Relaxed structures from a DFT study of randomly placed In atoms on Si sites in NiSi (Pnma); 12.0 per 100 lattice sites, or 24% of the Si sites

They can include metastable forms, forms that only their symmetry keeps from distorting, and reference structures, such as a clean host or a free molecule. Many lattices were held, and may come from another functional. Learned potentials proposed many of the starting structures, and made any amorphous part.

A periodic cell (23 In, 96 Ni and 73 Si atoms), relaxed in PBEsol with the lattice free:
192
Lattice="-0.01 6.4964 -11.6704 -10.8323 -6.492 -5.8418 -10.84 6.5102 5.8342" pbc="T T T"
Ni -10.859 -0.808 -15.683
Si -12.604 0.873 -15.06
Si -9.273 2.558 -14.141
In -14.664 2.579 -13.897
Ni -10.85 0.678 -13.644
Ni -10.73 4.337 -13.478
Ni -5.498 4.18 -13.428
Ni -16.395 4.352 -13.407
Ni -8.044 1.104 -13.053
Ni -8.105 4.047 -12.756
Ni -13.605 0.567 -12.747
Ni -13.522 4.523 -12.738
Si -6.346 2.439 -12.175
In -11.949 2.497 -12.222
Si -11.906 -0.773 -12.094
Si -17.435 5.825 -12.065
Si -11.784 5.76 -11.956
Si -6.385 5.569 -11.925
Si -10.088 -2.484 -11.252
Si -15.383 0.794 -11.253
In -9.702 0.782 -11.272
Si -9.817 4.071 -11.159
Si -4.424 4.062 -11.182
Si -15.187 4.211 -11.247
Ni -13.841 2.26 -10.648
Ni -13.588 5.849 -10.584
Ni -13.57 -0.723 -10.527
Ni -7.974 2.539 -10.545
Ni -8.129 5.553 -10.516
Ni -2.714 5.661 -10.509
Ni -19.071 5.811 -10.496
Ni -8.504 -1.143 -10.328
Ni -16.416 2.688 -10.104
Ni -5.395 2.248 -9.924
Ni -16.465 5.562 -9.857
Ni -5.426 5.805 -9.854
Ni -10.737 5.876 -9.888
Ni -11.049 -0.868 -9.839
Ni -10.706 2.458 -9.779
Si -6.879 4.037 -9.281
In -12.511 4.056 -9.281
Si -17.909 7.39 -9.276
Si -12.584 -2.504 -9.212
Si -7.137 0.639 -9.201
Si -12.483 0.94 -9.226
Si -1.721 4.05 -9.216
Si -12.489 7.305 -9.224
Si -7.191 7.295 -9.207
Si -18.078 4.095 -9.141
Si -14.403 -0.75 -8.375
Si -9 2.331 -8.37
Si -3.67 5.708 -8.399
Si -14.597 5.775 -8.43
Si -9.332 -0.825 -8.272
Si -3.755 2.373 -8.311
Si -19.959 5.8 -8.324
Si -9.122 5.772 -8.336
In -14.564 8.988 -8.271
In -9.242 9.049 -8.266
In -14.753 2.521 -8.219
Ni -10.701 -2.573 -7.879
Ni -5.156 4.108 -7.854
Ni -5.267 0.52 -7.656
Ni -10.761 1.04 -7.677
Ni -16.265 4.412 -7.678
Ni -5.436 7.196 -7.68
Ni -16.267 7.252 -7.711
Ni -16.136 0.492 -7.581
Ni -10.672 4.043 -7.627
Ni -0.113 4.208 -7.618
Ni -10.878 7.175 -7.606
Ni -8.117 4.065 -7.374
Ni -10.857 10.61 -7.215
Ni -8.198 0.596 -6.989
Ni -13.456 0.833 -6.959
Ni -2.674 4.066 -7.002
Ni -8.2 -2.433 -6.915
Ni -13.748 -2.266 -6.924
Ni -19.198 4.215 -6.927
Ni -13.39 7.096 -6.926
Ni -8.112 7.294 -6.926
Ni -13.566 4.38 -6.839
Ni -13.444 10.76 -6.753
Ni -7.981 10.523 -6.593
In -6.467 2.403 -6.504
In -17.345 2.473 -6.376
Si -6.423 8.899 -6.425
In -12.05 -4.049 -6.342
In -11.809 -0.87 -6.326
Si -6.427 -0.882 -6.26
Si -11.926 2.576 -6.348
Si -11.947 8.881 -6.31
In -6.515 5.497 -6.193
Si -11.756 5.597 -6.21
In -17.517 5.836 -6.07
Si -11.76 12.275 -6.122
Si -15.126 7.309 -5.516
Si -9.847 -5.624 -5.358
Si -15.43 -2.479 -5.356
Si -9.776 -2.5 -5.388
Si -15.079 0.749 -5.425
Si -4.5 0.802 -5.36
Si -9.831 0.886 -5.355
Si -9.888 7.389 -5.439
Si -4.201 4.017 -5.331
Si -15.271 4.147 -5.339
In -9.503 4.148 -5.327
Si -9.758 10.483 -5.194
Ni -2.697 2.278 -4.784
Ni -13.605 2.641 -4.827
Ni -8.197 -4.039 -4.697
Ni -13.836 -1.092 -4.663
Ni -8.127 -0.735 -4.745
Ni -19.299 2.527 -4.737
Ni -13.522 5.676 -4.667
Ni -8.054 8.776 -4.744
Ni -13.626 8.966 -4.729
Ni -13.707 -3.842 -4.576
Ni -8.068 2.171 -4.599
Ni -8.214 6.126 -4.449
Ni -10.948 2.535 -4.158
Ni -5.451 -1.019 -4.073
Ni -0.131 2.256 -4.103
Ni -5.549 2.62 -4.109
Ni -11.078 8.88 -4.126
Ni -10.885 -3.98 -3.951
Ni -10.647 -0.939 -4.037
Ni -16.367 -0.628 -4.015
Ni -16.039 2.222 -4.037
Ni -5.309 5.589 -3.98
Ni -16.022 5.907 -3.991
Ni -10.992 5.857 -3.994
In -12.481 0.734 -3.528
Si -18.036 0.98 -3.487
Si -6.889 0.711 -3.376
In -17.697 3.996 -3.353
Si -12.522 4.052 -3.375
Si -7.152 4.21 -3.359
Si -7.247 -2.383 -3.317
Si -12.473 -2.307 -3.294
Si -1.716 0.693 -3.33
Si -12.661 7.361 -3.347
Si -6.791 7.392 -3.331
Si -3.703 -0.989 -2.575
Si -9.01 -0.843 -2.562
Si -14.694 -0.673 -2.487
Si -20.04 2.366 -2.538
Si -14.366 5.649 -2.468
Si -9.269 5.721 -2.492
In -3.844 2.324 -2.369
Si -14.537 2.383 -2.394
In -9.263 8.819 -2.422
In -9.181 2.439 -2.329
Ni -16.419 0.87 -1.869
Ni -5.356 0.344 -1.78
Ni -10.934 4.261 -1.775
Ni -5.393 4.388 -1.815
Ni -11.022 7.145 -1.777
Ni -10.682 0.528 -1.725
Ni -15.954 4.172 -1.656
Ni -7.967 0.439 -1.128
Ni -2.691 0.394 -1.125
Ni -13.442 0.747 -1.149
Ni -13.436 4.013 -1.122
Ni -8.126 4.397 -1.09
Ni -8.054 7.011 -1.093
Ni -13.561 7.328 -1.115
Ni -18.914 1.091 -1.018
Si -11.733 2.344 -0.665
In -6.488 2.397 -0.725
Si -17.297 2.651 -0.468
Si -11.888 8.912 -0.534
Si -11.933 5.701 -0.341
Si -6.383 5.687 -0.299
Si -9.785 7.311 0.296
Si -9.574 0.738 0.358
Si -4.267 0.78 0.441
Si -9.862 4.12 0.439
In -15.347 0.94 0.499
Si -15.069 3.954 0.488
Ni -13.327 2.333 0.932
Ni -13.704 5.807 1.047
Ni -8.191 2.562 1.087
Ni -8.113 5.645 1.108
Ni -10.804 2.186 1.478
Ni -5.504 2.215 1.724
Ni -10.816 5.927 1.664
Ni -16.54 2.757 1.783
Si -6.888 4.022 2.306
In -12.275 4.048 2.432
In -9.048 5.618 3.475
Ni -10.823 7.281 4.011

A periodic cell (23 In, 96 Ni and 73 Si atoms), relaxed in PBEsol with the lattice free:
192
Lattice="0.0076 -0.0023 -11.6059 -10.8769 -9.7492 0.0049 -10.8916 9.7638 0.0087" pbc="T T T"
Si -15.325 -2.28 -11.365
Si -9.815 -2.438 -11.248
Si -4.524 0.657 -11.228
Si -20.679 0.77 -11.188
Si -9.808 0.783 -11.175
Si -15.383 4.17 -11.209
Si -4.522 -2.412 -11.124
In -15.364 0.817 -11.132
Si -9.719 4.044 -11.117
In -9.85 7.47 -11.087
In -9.804 -5.75 -11.048
In -15.263 -5.731 -11.004
Ni -13.705 -3.784 -10.825
Ni -13.656 -0.904 -10.69
Ni -13.823 2.612 -10.649
Ni -8.146 5.754 -10.615
Ni -8.166 -0.839 -10.482
Ni -8.117 2.138 -10.48
Ni -18.972 2.248 -10.515
Ni -8.082 -3.885 -10.427
Ni -2.783 -0.827 -10.442
Ni -18.972 -0.579 -10.441
Ni -2.901 1.997 -10.394
Ni -13.89 5.844 -10.392
Ni -16.487 -3.623 -10.019
Ni -10.705 -0.857 -9.944
Ni -16.499 2.654 -9.862
Ni -5.53 -4.098 -9.771
Ni -10.686 -3.831 -9.772
Ni -16.461 -0.972 -9.75
Ni -5.466 -0.803 -9.773
Ni -10.562 2.42 -9.823
Ni -10.906 -7.703 -9.713
Ni -5.453 2.021 -9.721
Ni -10.755 5.649 -9.683
Ni -11.037 9.184 -9.708
In -12.512 -5.692 -9.416
In -12.487 0.846 -9.295
In -6.99 4.052 -9.291
Si -7.264 -5.7 -9.187
Si -18.178 -2.378 -9.167
In -12.488 4.033 -9.169
In -12.532 -2.365 -9.109
Si -7.099 -2.37 -9.062
Si -17.934 0.865 -9.106
Si -12.534 7.29 -9.137
Si -7.138 0.655 -8.992
Si -1.801 0.758 -8.964
Si -14.721 2.372 -8.412
Si -9.251 -7.439 -8.292
In -14.686 -3.985 -8.268
Si -9.226 -0.81 -8.318
Si -3.644 -0.841 -8.295
Si -20.03 -0.663 -8.274
Si -9.093 -4.03 -8.194
Si -14.713 -0.733 -8.23
Si -8.96 2.296 -8.176
Si -3.768 2.336 -8.173
Si -9.14 5.716 -8.24
Si -14.741 5.608 -8.149
Ni -16.373 3.854 -7.704
Ni -10.729 7.482 -7.726
Ni -16.453 -2.273 -7.594
Ni -5.321 -2.267 -7.64
Ni -5.279 0.545 -7.57
Ni -16.346 0.908 -7.598
Ni -10.514 3.804 -7.588
Ni -5.303 3.98 -7.557
Ni -10.937 -9.038 -7.536
Ni -10.766 -5.64 -7.543
Ni -10.699 -2.44 -7.48
Ni -10.716 0.895 -7.452
Ni -8.241 -5.895 -6.998
Ni -18.996 -2.395 -6.97
Ni -18.919 0.904 -6.966
Ni -13.737 3.784 -6.986
Ni -13.434 -5.835 -6.912
Ni -2.804 -2.407 -6.946
Ni -8.198 -2.224 -6.909
Ni -13.488 0.897 -6.931
Ni -8.121 4.186 -6.899
Ni -13.537 -2.208 -6.797
Ni -8.219 0.527 -6.844
Ni -2.665 0.733 -6.799
In -6.589 -4.066 -6.364
In -11.998 5.566 -6.438
Si -6.438 5.706 -6.367
Si -11.92 -4.037 -6.328
Si -11.865 -7.301 -6.226
Si -11.824 -0.758 -6.206
Si -6.435 -0.849 -6.156
Si -17.365 -0.742 -6.239
In -6.511 2.304 -6.234
Si -17.416 2.473 -6.152
Si -11.823 2.495 -6.229
Si -11.922 8.794 -6.213
Si -15.362 -2.403 -5.454
Si -9.831 7.221 -5.499
Si -9.875 -5.595 -5.411
Si -9.858 -2.467 -5.372
Si -4.48 -2.471 -5.387
Si -9.774 4.147 -5.367
Si -4.356 0.719 -5.255
In -15.243 -5.593 -5.163
In -20.727 0.843 -5.188
Si -9.871 0.829 -5.243
In -15.221 0.891 -5.171
In -15.375 4.142 -5.186
Ni -2.828 -1.055 -4.752
Ni -8.142 5.723 -4.773
Ni -13.451 -3.788 -4.745
Ni -13.602 -1.062 -4.694
Ni -19.036 -0.97 -4.747
Ni -2.71 2.396 -4.7
Ni -13.432 2.707 -4.697
Ni -8.191 -7.053 -4.609
Ni -8.325 -4.023 -4.575
Ni -8.203 -0.839 -4.642
Ni -8.283 2.435 -4.535
Ni -13.662 5.863 -4.496
Ni -16.618 -3.786 -4.102
Ni -10.96 5.756 -4.066
Ni -10.886 8.551 -4.066
Ni -10.912 -6.97 -3.976
Ni -10.888 -4.029 -4.033
Ni -16.489 -0.982 -4.015
Ni -10.76 -0.943 -4.011
Ni -5.545 -0.902 -3.979
Ni -10.774 2.641 -4.022
Ni -5.496 -3.795 -3.796
Ni -5.459 2.214 -3.817
Ni -16.668 2.483 -3.783
Si -18.152 0.789 -3.47
In -12.452 0.826 -3.46
Si -12.647 -5.591 -3.423
In -1.551 0.695 -3.375
Si -7.059 4.044 -3.402
Si -7.124 -5.493 -3.304
Si -18.146 -2.426 -3.293
Si -12.478 -2.38 -3.274
Si -7.23 -2.417 -3.26
Si -7.19 0.763 -3.307
Si -12.553 4.166 -3.264
Si -12.631 7.326 -3.211
Si -19.985 -0.893 -2.586
Si -3.813 -0.879 -2.562
Si -14.665 -0.763 -2.53
Si -14.738 2.394 -2.534
Si -9.26 -7.228 -2.426
Si -9.155 -4.048 -2.419
In -14.779 -3.94 -2.425
Si -9.177 -0.786 -2.425
Si -3.713 2.415 -2.385
Si -9.065 2.462 -2.404
In -9.293 5.639 -2.26
Si -14.607 5.755 -2.325
Ni -10.885 -5.455 -1.902
Ni -16.459 0.731 -1.937
Ni -10.541 -9.189 -1.767
Ni -10.77 -2.45 -1.796
Ni -16.428 -2.164 -1.813
Ni -5.458 0.683 -1.784
Ni -5.525 3.877 -1.785
Ni -16.315 4.176 -1.774
Ni -10.945 7.667 -1.809
Ni -5.457 -2.41 -1.714
Ni -10.696 0.97 -1.676
Ni -10.877 3.709 -1.734
Ni -8.029 -5.671 -1.187
Ni -13.484 -5.628 -1.22
Ni -13.428 -2.18 -1.159
Ni -18.999 0.818 -1.204
Ni -13.522 0.845 -1.157
Ni -13.719 3.916 -1.176
Ni -8.113 -2.39 -1.088
Ni -18.862 -2.253 -1.124
Ni -2.827 -2.236 -1.068
Ni -2.913 0.581 -1.102
Ni -8.103 0.748 -1.099
Ni -7.968 3.891 -0.96
In -11.966 -7.436 -0.568
Si -17.376 2.459 -0.563
Si -6.475 5.747 -0.586
Si -11.895 -3.97 -0.455
Si -11.811 -0.705 -0.476
In -11.995 5.676 -0.477
Si -6.479 -4.032 -0.408
Si -6.467 -0.845 -0.377
Si -17.388 -0.723 -0.399
Si -1.092 -0.693 -0.373
Si -6.429 2.26 -0.386
Si -11.937 2.393 -0.282

A periodic cell (23 In, 96 Ni and 73 Si atoms), relaxed in PBEsol with the lattice free:
192
Lattice="5.4468 0.0162 -11.6175 10.918 6.4757 5.8091 5.4424 -12.9411 0.0191" pbc="T T T"
Si 6.467 -2.41 -11.23
Ni 8.173 -4.013 -10.45
Ni 7.876 -6.92 -10.434
Ni 5.125 -1.095 -9.872
Ni 10.737 -10.488 -9.837
Ni 11.02 -7.081 -9.767
Ni 10.984 -4.056 -9.713
Si 9.189 0.709 -9.223
In 9.133 -8.737 -9.136
Si 9.241 -5.612 -9.109
Si 9.305 -2.501 -9.109
Si 7.195 -3.949 -8.369
Si 12.687 -7.205 -8.323
Si 12.514 -0.717 -8.293
In 12.701 -10.49 -8.231
Si 7.004 -7.133 -8.18
In 7.079 -0.92 -8.227
Si 12.722 -3.975 -8.13
Ni 10.855 -12.062 -7.798
Ni 11.199 -8.664 -7.619
Ni 16.505 -5.834 -7.575
Ni 11.01 -5.561 -7.601
Ni 5.383 -2.802 -7.628
Ni 10.972 -2.47 -7.622
Ni 10.881 0.795 -7.611
Ni 16.515 -8.75 -7.437
Ni 13.757 -2.101 -7.113
Ni 8.17 -5.377 -6.972
Ni 7.733 -8.889 -6.855
Ni 13.553 -5.814 -6.861
Ni 13.585 0.846 -6.917
Ni 13.588 4.003 -6.927
Ni 13.784 -8.642 -6.783
Ni 8.362 -2.615 -6.847
Ni 8.455 0.762 -6.796
In 4.408 -0.84 -6.409
In 9.759 -10.388 -6.328
In 15.224 -4.04 -6.274
Si 15.416 -0.657 -6.291
Si 9.901 2.533 -6.301
Si 15.282 5.616 -6.33
In 9.631 -7.31 -6.239
Si 9.916 -0.889 -6.243
Si 15.396 -7.196 -6.129
Si 9.978 -4.081 -6.148
Si 15.215 2.471 -6.12
Si 11.801 0.818 -5.455
Si 6.613 0.893 -5.489
Si 17.336 1.077 -5.476
Si 12.03 -8.915 -5.411
Si 11.804 -5.764 -5.354
Si 17.396 -5.762 -5.392
Si 6.618 -5.675 -5.414
Si 6.491 -2.467 -5.378
Si 11.915 4.033 -5.313
In 12.134 -2.385 -5.235
Si 17.35 -2.343 -5.196
Ni 13.692 -0.38 -4.756
Ni 19.022 -7.334 -4.698
Ni 13.621 -7.199 -4.678
Ni 18.9 -4.167 -4.679
Ni 8.168 -3.9 -4.703
Ni 2.665 -0.875 -4.726
Ni 8.174 -0.884 -4.714
Ni 13.463 2.35 -4.723
Ni 8.226 2.469 -4.724
Ni 7.772 -7.617 -4.568
Ni 8.01 -10.284 -4.506
Ni 13.457 -4.484 -4.545
Ni 5.389 -6.988 -4.065
Ni 5.615 -0.597 -4.101
Ni 16.36 -0.479 -4.082
Ni 10.813 2.398 -4.066
Ni 10.976 -10.483 -3.972
Ni 11.045 -7.489 -3.998
Ni 16.378 -7.265 -3.979
Ni 5.634 -4.205 -4.035
Ni 16.423 -4.248 -3.984
Ni 10.774 -0.612 -4.007
Ni 16.311 2.534 -4.03
Ni 10.906 -4.14 -3.947
In 14.726 -2.416 -3.578
Si 3.765 0.852 -3.468
Si 14.688 -8.854 -3.391
In 9.191 -5.872 -3.396
Si 20.075 -5.685 -3.413
In 3.949 -2.43 -3.377
Si 9.216 -8.872 -3.278
Si 14.704 -5.735 -3.262
Si 9.297 -2.412 -3.323
Si 9.125 0.824 -3.328
Si 14.669 0.968 -3.276
Si 14.51 3.913 -3.313
Si 12.709 -7.289 -2.565
Si 12.701 -0.665 -2.56
Si 18.103 -7.322 -2.461
Si 7.295 -4.045 -2.474
Si 7.152 -0.857 -2.53
Si 12.531 2.44 -2.546
Si 7.177 2.53 -2.474
Si 7.232 -10.608 -2.374
Si 6.92 -7.366 -2.363
Si 12.642 -4.137 -2.38
Si 17.946 -4.039 -2.431
In 1.582 -0.841 -2.348
Ni 11.237 -2.35 -2.129
Ni 11.085 0.823 -1.983
Ni 5.506 0.809 -1.888
Ni 10.996 4.165 -1.909
Ni 10.904 -8.771 -1.816
Ni 11.165 -5.888 -1.782
Ni 16.35 -5.751 -1.816
Ni 5.571 -5.411 -1.789
Ni 16.398 1 -1.794
Ni 5.662 -9.202 -1.609
Ni 5.648 -2.575 -1.629
Ni 16.301 -2.41 -1.633
Ni 13.682 -8.726 -1.264
Ni 19.015 -5.643 -1.344
Ni 7.991 0.793 -1.25
Ni 13.743 -2.342 -1.198
Ni 3.055 0.857 -1.18
Ni 8.038 -5.801 -1.09
Ni 13.727 -5.81 -1.086
Ni 8.029 -2.394 -1.145
Ni 13.667 0.949 -1.147
Ni 13.546 3.858 -1.132
Ni 8.219 -8.84 -1.031
Ni 2.823 -5.227 -1.039
Ni 2.855 -2.619 -0.953
In 9.872 -4.03 -0.593
Si 4.519 -0.902 -0.564
Si 9.971 -10.474 -0.526
In 4.327 -7.303 -0.471
Si 15.223 -4.072 -0.466
In 9.849 -0.831 -0.55
Si 15.327 -0.662 -0.504
In 9.782 2.42 -0.513
Si 15.351 -7.372 -0.41
Si 9.84 -7.174 -0.394
Si 15.334 2.39 -0.259
Si 4.565 -4.002 -0.244
Si 6.389 0.716 0.286
Si 11.957 -5.671 0.373
Si 6.457 -5.567 0.441
Si 11.896 0.83 0.372
In 17.384 -5.679 0.514
In 1.118 0.644 0.54
Si 11.942 4.047 0.477
Si 6.559 -8.934 0.606
In 11.98 -8.887 0.574
Si 17.052 -2.468 0.561
Si 6.533 -2.441 0.562
In 12.084 -2.357 0.662
Ni 8.317 -10.582 0.968
Ni 2.962 -1.047 1.043
Ni 8.08 -7.06 1.083
Ni 13.635 -4.365 1.13
Ni 13.738 -0.346 1.05
Ni 13.466 2.338 1.064
Ni 13.675 -7.136 1.184
Ni 8.021 -0.712 1.201
Ni 8.02 2.136 1.236
Ni 8.124 -4.067 1.285
Ni 5.444 -0.791 1.761
Ni 5.438 2.064 1.767
Ni 10.866 2.403 1.843
Ni 10.643 5.409 1.787
Ni 10.932 -6.935 1.854
Ni 10.742 -0.518 1.891
Ni 10.832 -4.257 1.957
Ni 16.302 -4.083 1.968
In 9.396 -8.849 2.355
Si 9.304 -2.371 2.376
Si 9.049 3.894 2.414
In 14.656 -2.346 2.463
Si 9.159 -5.672 2.626
Si 14.697 -5.696 2.573
Si 9.121 0.822 2.599
Si 14.715 1.027 2.574
Si 12.699 -7.275 3.338
Si 12.575 2.537 3.318
Si 12.538 -4.119 3.383
Si 7.042 2.394 3.365
In 12.62 -0.635 3.547
Ni 10.906 -2.361 3.986
Ni 10.709 3.847 4.024
Ni 16.237 -5.462 4.111
Ni 10.822 1.099 4.063
Ni 13.672 -5.661 4.737
Ni 13.472 -2.704 4.868
Si 15.237 -4.005 5.536
